crystal	space group	case	method	remark	ΔEf [eV per atom]	experimental value
rhombohedral AuRb2Cs3Sb2	R-3m	-	HSE06 hybrid DFT	-	-0.5	-
rhombohedral AlFe3Ge	R-3m	-	DFT (PBEsol)	-	-0.2	-
tetragonal Co12W2Ta	I4/m	-	PET-OMat-S (machine-learned potential)	-	0.0	-
PtOF2	Pca21	sheet, 1 layer	rVV10	-	-1.0	-
ζ′-SnAu5	-	-	DFT-LDA	-	-0.1	formation enthalpy -34.8 kJ/mol (ζ′, hcp)
tetragonal NiCoMo2	I4/mmm	-	SCAN+rVV10	doubtful: it includes the strain energy of another functional's geometry	0.0	-
orthorhombic PtMoTi3	Cmcm	-	DFT-LDA	doubtful: it includes the strain energy of another functional's geometry	-0.6	-
monoclinic Pt3TeSe4S	Cm	-	HSE06+D3(BJ)	doubtful: it includes the strain energy of another functional's geometry	-0.4	-
La3In5	Cmcm	-	mBEEF	doubtful: it includes the strain energy of another functional's geometry	-0.7	-
orthorhombic Cu5Pd6Ge	Cmmm	-	HSE06 hybrid DFT	doubtful: it includes the strain energy of another functional's geometry	-0.4	-
Ta8Sn	I4/mmm	-	DFT (PBEsol)	-	0.0	-
tetragonal SnV8	I4/mmm	-	DFT (PBEsol)	-	0.0	-
hexagonal NbTa3C2N2	P-6m2	-	HSE06 hybrid DFT	doubtful: it includes the strain energy of another functional's geometry	-0.8	-
hexagonal V3Nb3GeSi2	P-62m	-	DFT (PBEsol)	-	-0.6	-
triclinic CoSb2F12	P-1	-	r2SCAN meta-GGA	doubtful: it includes the strain energy of another functional's geometry	-2.4	-
monoclinic AlY4S6	C2	-	PET-MAD-S 1.6 (machine-learned potential)	-	-2.1	-